First-principles data

compound; case; functional; remark; result
CH2CHCCH(a) → CH2CHCC(a) + H(a) on RhAl(110)-Al/Rh; -; rev-vdW-DF2; not checked against measurements; reaction energy at infinite separation of the adsorbed species 0.42 eV
amorphous Na2Si2O5 network; reaction Na-O + H2O → Na-OH + H-O of one molecule with one Na-O bond, one Na–O bond (2.48 Å, chosen for a low saddle-point energy), Na under attack 4-fold coordinated by O, leaving O shared by 1 Si and 3 Na at 96°, 120° and 121° to the bond; rev-vdW-DF2 on r2SCAN+rVV10 geometries; "the same calculation in r2SCAN+rVV10 missed its lab check on reaction energies; a learned potential made the glass; other bonds change too; the search is unsure in glasses with a metal; includes a lasting rearrangement of the glass"; ΔE_rxn (vs. free molecule + empty glass, negative = favourable) -0.58 eV
*CH3C(CH2)CH3 → *CH3C(CH2)CH2 + *H over Cu(111); -; RPBE//rev-vdW-DF2; not checked against measurements; reaction energy at infinite separation of the adsorbed species 0.78 eV
the reaction Ta(CH3)2Cl2* → Ta(CH3)2Cl* + Cl* on Si-terminated TaSi2(10-12); -; rev-vdW-DF2; "this method puts whole depositions too far uphill; the surface itself rearranges"; reaction energy at infinite separation of the adsorbed species -0.64 eV
clean TiN(100); reaction butanal → C4H8O* (in which its C bonds to the surface's N), lateral cell area: 1.16 nm²; r2SCAN+rVV10; not checked against measurements; energy of the adsorbed products relative to the separated reactants -1.20 eV
*MoO(OH)I2 → *MoO2I2 + *H over Mo(321); -; rev-vdW-DF2; "this method puts whole depositions too far uphill; a bond is so stretched that an adsorbate may be little more than its pieces"; reaction energy at infinite separation of the adsorbed species -0.74 eV
amorphous SiO2 with one OH group per six Si atoms (Si36O75H6 model); reaction Si-O + H2O → Si-OH + H-O of one molecule with one Si-O bond, for one 1.62 Å Si–O bond selected for low product energy, attacked Si coordinated by 4 O, leaving O by 2 Si, Si–O–Si angle 152°; r2SCAN on r2SCAN+rVV10 geometries; "the same calculation in r2SCAN+rVV10 missed its lab check on reaction energies; the glass is a bond-switching model"; ΔE_rxn (vs. free molecule + empty glass, negative = favourable) -0.69 eV
bare W(110); "reaction [CH2O]* + Mo(NtBu)2(NMe2)2 → NMe2* + [CH2O]Mo(NtBu)2(NMe2)* (Mo(NtBu)2(NMe2)2 = bis(tert-butylimido)bis(dimethylamido)molybdenum) at a full inhibitor layer of trimethoxy(propyl)silane (bound by Si(nPr)(OMe)3 → SiC5H13O2* + CH2O* + ½ H2; 2.0 per nm²), less one molecule per cell,, 1.48 nm² cell"; optB88-vdW//r2SCAN+rVV10; "not checked against measurements; the reference layer relaxed to a lower form"; energy of the adsorbed products relative to the separated reactants -1.84 eV
dissociation of adsorbed Ru(CH2CHCHCH2) into Ru* and CH2CHCHCH2* on Ru(0001); -; optB88-vdW//rev-vdW-DF2; this method puts whole depositions too far uphill; reaction energy at infinite separation of the adsorbed species -0.14 eV
model native oxide of Mo: a-MoO3, 4.1 OH nm⁻²; reaction O-H* + Hf(OiPr)4 → O-Hf(OiPr)3* + iPrOH (Hf(OiPr)4 = tetraisopropoxohafnium), lateral cell area: 1.46 nm²; optB88-vdW//r2SCAN+rVV10; "not checked against measurements; one patch of a glass that a learned potential made"; "energy of the adsorbed products relative to the separated reactants -2.09 eV; overall energy change of reaction from isolated reactants to isolated products -1.23 eV; E_des of the gaseous product 0.86 eV"
amorphous Al2O3 with 7.2 OH/nm²; "reaction [C6H6N]* + Mo(C6H6)2 → [C6H6N]Mo(C6H6)* + C6H6 at a full inhibitor layer of aniline (bound by aniline + OH* → C6H6N* + H2O; 4.5 per nm²), less one molecule per cell,, lateral cell area: 1.11 nm²"; r2SCAN+rVV10; "not checked against measurements; a structure isn't fully relaxed; one patch of a glass that a learned potential made; the slab has a lower form"; overall energy change of reaction from isolated reactants to isolated products 1.10 eV
breakdown of RhH(PF3)4* into RhH(PF3)3* and PF3* on an Rh(111) surface carrying a preadsorbed P layer of 5.1 atoms per nm²; simulation cell of 1.57 nm² in the surface plane; RPBE//rev-vdW-DF2; "this method puts whole depositions too far uphill; the surface itself rearranges"; reaction energy at infinite separation of the adsorbed species -0.20 eV
reaction Sc(CH3NC(CH3)NCH2)Cp2* → ScCp2* + CH3NC(CH3)NCH2* on Al/Sc-terminated Al3Sc(111); -; rev-vdW-DF2; this method puts whole depositions too far uphill; reaction energy at infinite separation of the adsorbed species -0.46 eV
amorphous SiO2 with 4.1 OH/nm²; "reaction [C2H3O2]* + Ru(EtCp)2 → EtCp* + [C2H3O2]Ru(EtCp) (Ru(EtCp)2 = bis(ethylcyclopentadienyl)ruthenium) at a full inhibitor layer of acetic acid (bound by AcOH + OH* → C2H3O2* + H2O; 3.4 per nm²), lateral cell area: 1.45 nm²"; optB88-vdW//r2SCAN+rVV10; "not checked against measurements; one patch of a glass that a learned potential made; the slab has a lower form"; "energy of the adsorbed products relative to the separated reactants 1.38 eV; overall energy change of reaction from isolated reactants to isolated products 2.66 eV"
dissociation of SiOC(CF3)(CHC(CF3)(O))* into hfac* and Si* on Ir(211); hfac: hexafluoroacetylacetonate; optB88-vdW//rev-vdW-DF2; not checked against measurements; reaction energy at infinite separation of the adsorbed species 0.32 eV
CH2NH2(a) → CH2(a) + NH2(a) at the Si-terminated NbSi2(10-12) surface; -; rev-vdW-DF2; not checked against measurements; reaction energy at infinite separation of the adsorbed species -0.95 eV
Al(C2H5)I(a) → AlI(a) + C2H5(a) at the Al-terminated Al3Ti(110) surface; -; RPBE//rev-vdW-DF2; this method puts whole depositions too far uphill; reaction energy at infinite separation of the adsorbed species 0.37 eV
PH* → H* + P* on Co(0001); -; optB88-vdW//rev-vdW-DF2; not checked against measurements; reaction energy at infinite separation of the adsorbed species -0.55 eV
TaCl4* → TaCl3* + Cl* on the Al-terminated Al3Ta(110) surface; -; rev-vdW-DF2; "this method puts whole depositions too far uphill; the program warned about an electronic state"; reaction energy at infinite separation of the adsorbed species 0.11 eV
H-covered Si(110) surface, apart from the reacting sites; reaction AlCl3(g) → AlCl2* + Cl* (dissociative adsorption) at two bonded surface atoms (bare Si and bare Si), 1.25 nm² slab cell; RPBE//r2SCAN+rVV10; not checked against measurements; energy of the product relative to the separated reactants -1.17 eV
Al(C2H5)Cl2* → AlCl2* + C2H5* reaction on aluminum-terminated γ-TiAl(110); -; rev-vdW-DF2; this method puts whole depositions too far uphill; reaction energy at infinite separation of the adsorbed species 0.30 eV
MoOCl4* + SiH3* -> MoOCl3* + SiH3Cl* on Si-terminated tetragonal MoSi2 (112); -; r2SCAN+rVV10//rev-vdW-DF2; "this method puts whole depositions too far uphill; the surface itself rearranges"; reaction energy at infinite separation of the adsorbed species -0.17 eV
amorphous MgSiO3 network; reaction Mg-O + HF → Mg-F + H-O of one molecule with one Mg-O bond, at one 3.05 Å bond picked as typical, with the attacked Mg bonded to 5 O, and the leaving O to 2 Si at angles of 77° and 149° to the bond; r2SCAN on r2SCAN+rVV10 geometries; "the same calculation in r2SCAN+rVV10 missed its lab check on reaction energies; a learned potential made the glass; other bonds change too; the search is unsure in glasses with a metal; the attacked bond doesn't fully break; counted from a lower form of the glass"; ΔE_rxn (vs. free molecule + empty glass, negative = favourable) 0.38 eV
CO* dissociation to C* and O* on Mo3Si(110) terminated by Si; -; optB88-vdW//rev-vdW-DF2; not checked against measurements; reaction energy at infinite separation of the adsorbed species 0.70 eV
CCHCHC* → 2 CHC* on Al/Ni-terminated NiAl(110); -; r2SCAN+rVV10//rev-vdW-DF2; not checked against measurements; reaction energy at infinite separation of the adsorbed species 0.14 eV
reaction Co(EtCp)2* → Co(cyclo[C(CHCH3)CHCHCHCH])(EtCp)* + H* on Al/Co-terminated CoAl(110); -; r2SCAN+rVV10//rev-vdW-DF2; "this method puts whole depositions too far uphill; the slab's lower magnetic state isn't used"; reaction energy at infinite separation of the adsorbed species -0.93 eV
SiI2N(C(CH3)(NCH(CH3)2))(CH(CH3)2)* dissociation to I* + SiIN(C(CH3)(NCH(CH3)2))(CH(CH3)2)* over the nickel-terminated (100) facet of δ-Ni2Si (lattice constants b < a < c); -; optB88-vdW//rev-vdW-DF2; not checked against measurements; reaction energy at infinite separation of the adsorbed species -1.12 eV
elementary step CH3C(CH2)OH* → CH3C(CH)OH* + H* on the Si-terminated (011) surface of MnP-type RhSi (axes b < a < c); -; r2SCAN+rVV10//rev-vdW-DF2; not checked against measurements; reaction energy at infinite separation of the adsorbed species 0.01 eV
OH-terminated disordered RuO2 layer on Ru(0001) at 3.8 OH/nm², modelling native ruthenium oxide; reaction MoOCl4 → MoOCl3* + Cl*, lateral cell area: 1.57 nm²; r2SCAN+rVV10; "not checked against measurements; one patch of a glass that a learned potential made"; adsorbed-product state energy with respect to the isolated reactants (with annealing of the surface) -2.16 eV
clean bixbyite In2O3(111); etch step HBr(g) → Br (on 3 In) + H (on 1 O) (HBr splitting its H-Br bond, starting over In and O), lateral cell area of 1.78 nm²; r2SCAN+rVV10; not checked against measurements; E(product) − E(separated reactants) -3.06 eV
F-terminated β-Ga2O3(010) (11.6 F/nm²); "ligand transfer F* + AlCl(CH3)2 → Cl* + AlF(CH3)2, which hands Cl to a top Ga atom (originally bonded to 3 F and 2 O; already with 2 Cl in place of as many F), lateral cell area of 1.37 nm²"; HSE06-D3(BJ)//r2SCAN+rVV10; "not checked against measurements; other bonds change too; the surface is metastable, as it has a lower form"; E(adsorbed products) − E(separated reactants) -1.70 eV
HN(CH3)2(a) → N(CH3)2(a) + H(a) on IrAl(110)-Al/Ir; -; RPBE//rev-vdW-DF2; not checked against measurements; reaction energy at infinite separation of the adsorbed species 0.34 eV